DFT results

formula, symmetry, system, theory, remark, result
Ba₄Ga₆O₁₂S, I-43m, -, DD-r2SCANH, -, strong-absorption edge at α = 10 × 10⁴ cm⁻¹ 6.286 eV; optical reflectivity at a wavelength of 589 nm 6.295 %; refractive index n (λ = 589 nm) 1.670; imaginary refractive index (589 nm) 0.000; refractive index n (λ = 193 nm) 2.092; imaginary refractive index (193 nm) 0.207
BiSbSi₂O₇, C2, -, B3PW91, -, strong-absorption edge at α = 10 × 10⁴ cm⁻¹ 5.194 eV; optical reflectivity at a wavelength of 589 nm 10.48 %; refractive index n (λ = 589 nm) 1.957; imaginary refractive index (589 nm) 0.000; refractive index n (λ = 193 nm) 2.504; imaginary refractive index (193 nm) 0.766
LiAgCrO₄, I-4, uniaxial strain ε = +2.4% along [001], hybrid DFT (HSE06), -, strong-absorption edge at α = 10 × 10⁴ cm⁻¹ 3.502 eV; optical reflectivity at a wavelength of 589 nm 11.40 %; refractive index n (λ = 589 nm) 2.020; imaginary refractive index (589 nm) 0.000; refractive index n (λ = 193 nm) 1.935; imaginary refractive index (193 nm) 0.693
Ca₃NiMnO₆, R-3c, -2.4% equibiaxial strain in (11-20), DFT (PBEsol), not the ground state, strong-absorption edge at α = 10 × 10⁴ cm⁻¹ 2.918 eV; optical reflectivity at a wavelength of 589 nm 18.93 %; refractive index n (λ = 589 nm) 2.527; imaginary refractive index (589 nm) 0.168; refractive index n (λ = 193 nm) 2.022; imaginary refractive index (193 nm) 1.052
scheelite-type lutetium orthovanadate, I4₁/a, uniaxial strain ε = +3% along [110], DFT (r2SCAN), -, strong-absorption edge at α = 10 × 10⁴ cm⁻¹ 3.362 eV; optical reflectivity at a wavelength of 589 nm 18.53 %; refractive index n (λ = 589 nm) 2.512; imaginary refractive index (589 nm) 0.000; refractive index n (λ = 193 nm) 2.135
Cs₆TaNbPo₈, P-43m, -, DFT (PBEsol), -, strong-absorption edge at α = 10 × 10⁴ cm⁻¹ 1.630 eV; optical reflectivity at a wavelength of 589 nm 27.35 %; refractive index n (λ = 589 nm) 2.894; imaginary refractive index (589 nm) 0.878; refractive index n (λ = 193 nm) 1.292; imaginary refractive index (193 nm) 1.303
Mg2La3YO8, Amm2, -, DD-r2SCANH, -, strong-absorption edge at α = 10 × 10⁴ cm⁻¹ 6.725 eV; optical reflectivity at a wavelength of 589 nm 12.04 %; refractive index n (λ = 589 nm) 2.063; imaginary refractive index (589 nm) 0.000; refractive index n (λ = 193 nm) 2.688; imaginary refractive index (193 nm) 0.036
CsMg₃ZnPAs₂, Pmm2, -1% equibiaxial strain in (010), GAM, -, strong-absorption edge at α = 10 × 10⁴ cm⁻¹ 2.275 eV; optical reflectivity at a wavelength of 589 nm 32.13 %; refractive index n (λ = 589 nm) 3.586; imaginary refractive index (589 nm) 0.321; refractive index n (λ = 193 nm) 1.039; imaginary refractive index (193 nm) 1.917
Mg₂Pb₅S₅Se₂, Cm, same cell size and shape as Mg₂Cd₅S₅Se₂, hybrid DFT (HSE06), -, strong-absorption edge at α = 10 × 10⁴ cm⁻¹ 2.452 eV; optical reflectivity at a wavelength of 589 nm 33.39 %; refractive index n (λ = 589 nm) 3.725; imaginary refractive index (589 nm) 0.215; refractive index n (λ = 193 nm) 1.405; imaginary refractive index (193 nm) 1.808
InNbP₂O₈, C2/m, P = 6 GPa, DFT (PBEsol), -, strong-absorption edge at α = 10 × 10⁴ cm⁻¹ 1.112 eV; refractive index n (λ = 193 nm) 1.686; imaginary refractive index (193 nm) 1.011
Te₂O₃F₂, P-1, "ε = +3.6% along [100], all other strain components zero", HSE06+D3(BJ), -, strong-absorption edge at α = 10 × 10⁴ cm⁻¹ 4.981 eV; optical reflectivity at a wavelength of 589 nm 11.28 %; refractive index n (λ = 589 nm) 2.011; imaginary refractive index (589 nm) 0.000; refractive index n (λ = 193 nm) 2.152; imaginary refractive index (193 nm) 1.113
GaCl3, P-1, -, HSE06+D3, -, strong-absorption edge at α = 10 × 10⁴ cm⁻¹ 6.416 eV; optical reflectivity at a wavelength of 589 nm 6.033 %; refractive index n (λ = 589 nm) 1.651; imaginary refractive index (589 nm) 0.000; refractive index n (λ = 193 nm) 2.100; imaginary refractive index (193 nm) 0.151
HfZrSi2C4, P3m1, -, DFT (PBEsol), -, strong-absorption edge at α = 10 × 10⁴ cm⁻¹ 0.941 eV; optical reflectivity at a wavelength of 589 nm 31.68 %; refractive index n (λ = 589 nm) 3.408; imaginary refractive index (589 nm) 0.723; refractive index n (λ = 193 nm) 2.273; imaginary refractive index (193 nm) 2.461
Zn5CdSnO8, Immm, -, DFT (PBEsol), -, strong-absorption edge at α = 10 × 10⁴ cm⁻¹ 2.890 eV; optical reflectivity at a wavelength of 589 nm 19.21 %; refractive index n (λ = 589 nm) 2.549; imaginary refractive index (589 nm) 0.156; refractive index n (λ = 193 nm) 2.339; imaginary refractive index (193 nm) 0.847
K₂LiScBr₆, I4/m, -, r2SCAN+rVV10, -, strong-absorption edge at α = 10 × 10⁴ cm⁻¹ 3.765 eV; optical reflectivity at a wavelength of 589 nm 10.61 %; refractive index n (λ = 589 nm) 1.966; imaginary refractive index (589 nm) 0.000; refractive index n (λ = 193 nm) 2.114; imaginary refractive index (193 nm) 0.680
InB₃N₂P₂, Pmm2, -, mBJ, -, strong-absorption edge at α = 10 × 10⁴ cm⁻¹ 1.052 eV; optical reflectivity at a wavelength of 589 nm 31.72 %; refractive index n (λ = 589 nm) 3.058; imaginary refractive index (589 nm) 1.203; refractive index n (λ = 193 nm) 2.011; imaginary refractive index (193 nm) 0.918
Ca₅Bi₂O₂, P4/mmm, "(001) in-plane biaxial strain of +3.6%, no out-of-plane cell relaxation", DFT (r2SCAN), -, strong-absorption edge at α = 10 × 10⁴ cm⁻¹ 1.881 eV; optical reflectivity at a wavelength of 589 nm 31.16 %; refractive index n (λ = 589 nm) 3.342; imaginary refractive index (589 nm) 0.752; refractive index n (λ = 193 nm) 1.025; imaginary refractive index (193 nm) 1.703
BeNa₂GeS₄, I-4, -, hybrid DFT (HSE06), -, strong-absorption edge at α = 10 × 10⁴ cm⁻¹ 4.636 eV; optical reflectivity at a wavelength of 589 nm 13.53 %; refractive index n (λ = 589 nm) 2.164; imaginary refractive index (589 nm) 0.000; refractive index n (λ = 193 nm) 2.740; imaginary refractive index (193 nm) 1.357
Li3AsO4, P-43n, +3% biaxial strain in the (001) plane, PBE0-1/3, -, strong-absorption edge at α = 10 × 10⁴ cm⁻¹ 8.240 eV; optical reflectivity at a wavelength of 589 nm 5.201 %; refractive index n (λ = 589 nm) 1.591; imaginary refractive index (589 nm) 0.000; refractive index n (λ = 193 nm) 1.738; imaginary refractive index (193 nm) 0.000
FeO4, C2/c, at 1.5 GPa, HSE06+D3, -, strong-absorption edge at α = 10 × 10⁴ cm⁻¹ 2.189 eV; optical reflectivity at a wavelength of 589 nm 30.57 %; refractive index n (λ = 589 nm) 3.435; imaginary refractive index (589 nm) 0.347; refractive index n (λ = 193 nm) 1.935; imaginary refractive index (193 nm) 1.508
KBiHf₂O₆, R3, -, MVS, -, strong-absorption edge at α = 10 × 10⁴ cm⁻¹ 4.736 eV; optical reflectivity at a wavelength of 589 nm 13.03 %; refractive index n (λ = 589 nm) 2.130; imaginary refractive index (589 nm) 0.000; refractive index n (λ = 193 nm) 2.644; imaginary refractive index (193 nm) 1.098
Mg₂Ge₅ZnO₈, P4mm, P = 1 GPa, hybrid DFT (HSE06), -, strong-absorption edge at α = 10 × 10⁴ cm⁻¹ 3.828 eV; optical reflectivity at a wavelength of 589 nm 16.92 %; refractive index n (λ = 589 nm) 2.398; imaginary refractive index (589 nm) 0.000; refractive index n (λ = 193 nm) 2.138; imaginary refractive index (193 nm) 1.534
HfGeO4, C2/m, on the lattice of TiGeO4, hybrid DFT (HSE06), -, strong-absorption edge at α = 10 × 10⁴ cm⁻¹ 6.525 eV; optical reflectivity at a wavelength of 589 nm 9.714 %; refractive index n (λ = 589 nm) 1.906; imaginary refractive index (589 nm) 0.000; refractive index n (λ = 193 nm) 2.371; imaginary refractive index (193 nm) 0.104
Na₂HgSiSSe₃, Cm, -, hybrid DFT (HSE06), -, strong-absorption edge at α = 10 × 10⁴ cm⁻¹ 3.016 eV; optical reflectivity at a wavelength of 589 nm 18.68 %; refractive index n (λ = 589 nm) 2.522; imaginary refractive index (589 nm) 0.002; refractive index n (λ = 193 nm) 2.195; imaginary refractive index (193 nm) 1.194